Computed values

| Compound | Space group | Functional | Result |
|---|---|---|---|
| lanthanum lutetium oxide | R-3c, no. 167 | DFT-PBE | atomic volume 15.1 A^3/atom |
| TiNbSi | I4/mmm, no. 139 | DFT (r2SCAN) | theoretical density 5.92 g/cm^3; cohesive energy per atom 5.92 eV per atom; density of states at the Fermi level 0.59 per eV per atom |
| SrSnP2Se6 | P2_1, no. 4 | DFT (r2SCAN) | calculated band gap 2.28 eV |
| Cs3AgPt2Te4 | Immm | DFT (r2SCAN) | total magnetic moment per atom 0.00 μB per atom |
| Cs2Tl4Se3 | C2/m, no. 12 | r2SCAN+rVV10 | atomic volume 36.4 A^3/atom |
| Ca2Fe2VO8 | P1, no. 1 | DFT (r2SCAN) | theoretical density 3.90 g/cm^3; formation energy with respect to competing phases 70 meV atom⁻¹; cohesive energy per atom 5.55 eV per atom |
| LiV2F6 | R3, no. 146 | DFT (r2SCAN) | theoretical density 3.55 g/cm^3; formation energy with respect to competing phases 40 meV atom⁻¹; cohesive energy per atom 4.99 eV per atom; density of states at the Fermi level 0.38 per eV per atom |
| Y2PtAs | Cmcm, no. 63 | r2SCAN+rVV10 | atomic volume 23.3 A^3/atom |
| CsCdAuS2 | Cmme, no. 67 | r2SCAN+rVV10 | shear modulus 11 GPa; modulus of elasticity 28 GPa |
| Pb2CuMoO6 | C2/c | DFT (r2SCAN) | total magnetic moment per atom 0.00 μB per atom |
| MgOs2O6 | P2_1/c, no. 14 | DFT (r2SCAN) | formation energy from the elements -1.53 eV per atom |
| LaAlSi2 | P-3m1, no. 164 | DFT (r2SCAN) | shear modulus 41 GPa; modulus of elasticity 105 GPa |